Within RPBE//rev-vdW-DF2, surface reaction Si3H8* → SiH3SiH2* + SiH3* over Si-terminated C54-phase TiSi2(111) pre-covered by 3.7 adsorbed N(CH3)2 per square nanometre (A = 1.36 nm²) (remark: the layer rearranges into a higher form than its reference, and a lower one may exist; a lower path, on which other bonds change too, may exist) is found to have a reverse activation barrier from the separately adsorbed products of 1.08 eV.

Within RPBE//rev-vdW-DF2, SiHCl3* → SiCl3* + H* on the Ni-terminated (100) surface of δ-Ni2Si (b < a < c setting) with 2.9 PF3/nm² preadsorbed (A = 1.05 nm²) (remark: the layer rearranges into a higher form than its reference, and a lower one may exist) is found to have a reverse activation barrier from the separately adsorbed products of 0.35 eV, an energy of the transition state relative to the gas-phase reactant of 0.21 eV and an energy of the transition state less that on the clean surface, both relative to the gas of 0.77 eV.

Within RPBE//rev-vdW-DF2, the loss of one H atom from adsorbed CH3CH2OH to the Mo(110) surface, leaving CH3CHOH* and H*, at a CH2CHCH2 precoverage of 2.7 per nm² (A = 1.12 nm²) is found to have a reverse activation barrier from the separately adsorbed products of 0.86 eV and an energy of the transition state less that on the clean surface, both relative to the gas of 0.41 eV.

the elementary step Si3H8* → SiH3SiH2SiH2* + H* on NiSi(111) (Ni/Si termination, PF3 precoverage 2.6 nm⁻²) (A = 1.16 nm²) was studied in r2SCAN+rVV10//rev-vdW-DF2 (remark: the same calculation in rev-vdW-DF2 missed its lab check on clean surfaces' barriers), where its reverse activation barrier from the separately adsorbed products equals 1.65 eV and its energy of the transition state less that on the clean surface, both relative to the gas equals 0.46 eV.

Si2H6* → 2 SiH3* on Si-terminated Mo3Si(110) with 7.4 nm⁻² of preadsorbed Br (A = 1.35 nm²) was studied in RPBE//rev-vdW-DF2 (remark: the layer rearranges into a higher form than its reference, and a lower one may exist; an adsorbed state may be short-lived; the saddle has no imaginary mode on a rigid slab; the saddle is mainly another motion than the bond's breaking), where its reverse activation barrier from the separately adsorbed products equals 2.51 eV.

the reaction Ir(MeCp)(chd)* → Ir(chd)* + (MeCp)* on Ir(111) precovered with 5.6 CO per nm² (1.61 nm² cell, chd: 1,3-cyclohexadiene) was studied in RPBE//rev-vdW-DF2 (remark: DFT didn't follow the whole path), where its reverse activation barrier from the separately adsorbed products equals 2.75 eV.

the reaction Ru(dmpd)* → Ru* + dmpd* on Ru(10-15) precovered with 13.3 O per nm² (1.35 nm² cell, dmpd: 2,4-dimethylpentadienyl) was studied in r2SCAN+rVV10//rev-vdW-DF2 (remark: the same calculation in rev-vdW-DF2 missed its lab check on clean surfaces' barriers; the layer rearranges into a higher form than its reference, and a lower one may exist; the surface itself rearranges; the search may have missed a lower arrangement of the layer; only an estimate, as no saddle converged), where its reverse activation barrier from the separately adsorbed products equals 2.61 eV.

Within optB88-vdW//rev-vdW-DF2, the reaction Ti(CH3)Cl* → TiCl* + CH3* on Al-terminated Al3Ti(110) precovered with 5.7 Al(CH3) per nm² (1.4 nm² cell) (remark: the same calculation in rev-vdW-DF2 missed its lab check on clean surfaces' barriers; the layer rearranges into a lower form than its reference; the layer has a lower arrangement that the search missed; the saddle has no imaginary mode on a rigid slab; the search may have missed a lower arrangement of the layer) is found to have a reverse activation barrier from the separately adsorbed products of 0.83 eV.

the surface reaction SiH2I2* → SiHI2* + H* over CoSi(100) (Co/Si termination) at an iPr-amd coverage of 1.3 per nm² (1.56 nm² cell, iPr-amd: N,N'-diisopropylacetamidinate) was studied in RPBE//rev-vdW-DF2 (remark: a bond is so stretched that an adsorbate may be little more than its pieces), where its reverse activation barrier from the separately adsorbed products equals 0.60 eV.

H2* + F* → HF* + H* on Rh(111) (11.9 F/nm² precoverage) (A = 1.01 nm²) was studied in r2SCAN+rVV10//rev-vdW-DF2 (remark: the same calculation in rev-vdW-DF2 missed its lab check on clean surfaces' barriers; an adsorbed state may be short-lived; the slab's lower magnetic state isn't used), where its reverse activation barrier from the separately adsorbed products equals 1.90 eV.

the reaction CO* → C* + O* on Si-terminated tetragonal WSi2(112) precovered with 14.5 Si per nm² (A = 1.24 nm²) was studied in RPBE//rev-vdW-DF2 (remark: the surface itself rearranges; the layer rearranges into a lower form than its reference; an adsorbed state may be short-lived; the search may have missed a lower arrangement of the layer), where its reverse activation barrier from the separately adsorbed products equals 2.45 eV.

the decomposition of Rh(CH2CHCH2)(CO)* to Rh(CO)* + CH2CHCH2* on AlCl-covered Al/Rh-terminated RhAl(110) at 4.9 AlCl/nm² (A = 1.01 nm²) was studied in RPBE//rev-vdW-DF2, where its reverse activation barrier from the separately adsorbed products equals 0.98 eV and its energy of the transition state less that on the clean surface, both relative to the gas equals -0.56 eV.

the reaction RuCl* → Ru* + Cl* on Ru/Si-terminated CsCl-type RuSi(110) precovered with 14.4 Si per nm² (A = 0.97 nm²) was studied in RPBE//rev-vdW-DF2 (remark: the surface itself rearranges), where its reverse activation barrier from the separately adsorbed products equals 0.41 eV and its energy of the transition state less that on the clean surface, both relative to the gas equals -2.39 eV.

Within optB88-vdW//rev-vdW-DF2, the elementary step CH4* → CH3* + H* on CoAl(110) (Al/Co termination, AlCl precoverage 4.4 nm⁻²) (A = 0.91 nm²) (remark: the same calculation in rev-vdW-DF2 missed its lab check on clean surfaces' barriers) is found to have a reverse activation barrier from the separately adsorbed products of 0.83 eV, an energy of the transition state relative to the gas-phase reactant of 0.45 eV and an energy of the transition state less that on the clean surface, both relative to the gas of -0.11 eV.

Within RPBE//rev-vdW-DF2, SiH4(ads) → SiH3(ads) + H(ads) on Si-terminated TaSi2(10-12), N(CH3)2-precovered at 3.9 nm⁻² (A = 1.53 nm²) (remark: the surface itself rearranges; the layer rearranges into a higher form than its reference, and a lower one may exist) is found to have a reverse activation barrier from the separately adsorbed products of 0.56 eV.

the reaction SiCl* + H* → HCl* + Si* on Si-terminated tetragonal MoSi2(112) precovered with 14.5 O per nm² (1.24 nm² cell) was studied in r2SCAN+rVV10//rev-vdW-DF2 (remark: the same calculation in rev-vdW-DF2 missed its lab check on clean surfaces' barriers; the surface itself rearranges; the layer rearranges into a higher form than its reference, and a lower one may exist; the layer has a lower arrangement that the search missed; the barrier may be too high, as the path starts above the reactants' lowest state; may include a further rebuilding of the surface), where its reverse activation barrier from the separately adsorbed products equals 1.95 eV.

the reaction SiCl4* → SiCl3* + Cl* on Si-terminated PtSi(011) (axes b < a < c) precovered with 10.1 Pt per nm² (1.58 nm² cell) was studied in RPBE//rev-vdW-DF2 (remark: the surface itself rearranges; an adsorbed state may be short-lived), where its reverse activation barrier from the separately adsorbed products equals 1.67 eV.

Within RPBE//rev-vdW-DF2, the reaction SiHCl3* → SiHCl2* + Cl* on Si-terminated MnP-type RhSi(011) (axes b < a < c) precovered with 12.6 Si per nm² (A = 1.58 nm²) (remark: the surface itself rearranges; the search may have missed a lower arrangement of the layer; the saddle is mainly another motion than the bond's breaking) is found to have a reverse activation barrier from the separately adsorbed products of 1.50 eV.

SiH2Cl2(ads) → SiH2Cl(ads) + Cl(ads) on Si-terminated NbSi2(10-12), N(CH3)2-precovered at 3.9 nm⁻² (A = 1.53 nm²) was studied in rev-vdW-DF2 (remark: this method missed its lab check on clean surfaces' barriers; the surface itself rearranges; the barrier may be far too high, as the path may not begin at the reactant's lowest pose; the layer rearranges into a higher form than its reference, and a lower one may exist; getting through the layer probably has a higher barrier; the saddle is mainly another motion than the bond's breaking; further bonds break past the saddle), where its reverse activation barrier from the separately adsorbed products equals 1.38 eV.

the reaction Si3H8* + F* → SiH3SiH2SiH2* + HF* on Si-terminated IrSi(011) (axes b < a < c) precovered with 5.1 F per nm² (A = 1.57 nm²) was studied in optB88-vdW//rev-vdW-DF2 (remark: the same calculation in rev-vdW-DF2 missed its lab check on clean surfaces' barriers; the barrier may be too high, as the path starts above the reactants' lowest state; the layer rearranges into a higher form than its reference, and a lower one may exist; only an estimate, as no saddle converged; further bonds break past the saddle), where its reverse activation barrier from the separately adsorbed products equals 2.18 eV.